DFT results

formula; case; method; remark; initial-state O 1s binding-energy shift (relative to its element's mean in the defect-free film) [eV]; initial-state O 1s binding-energy shift (relative to the same atom without the defect) [eV]
amorphous InGaZnO4 (cooled at 3 K/ps); "O atom (bonded to 1 Ga and 2 Zn; 2.56 Å from the defect) at interstitial H (charge -1; as H on metal; nearest metals Ga at 1.6 Å, Zn at 1.8 Å, Zn at 2.5 Å, Ga at 2.6 Å and Zn at 2.7 Å)"; r2SCAN meta-GGA; "not checked against measurements; a learned potential made the glass; usually not the lowest form at this charge; without the cell's charged background, about 0.2 eV higher per unit of positive charge; with the core hole its sign may differ"; -0.49; -0.24